Crystal, Symmetry, System, Theory, "Distance from the Zn atom to its nearest neighbour, S (charge +2) [Å]", "Distance from the Zn atom to its nearest neighbour, S (charge +1) [Å]", "Distance from the Zn atom to its nearest neighbour, S (charge 0) [Å]"
wurtzite CdS, P63mc, zinc interstitial, DFT-HSE06, 2.28, 2.49, 2.71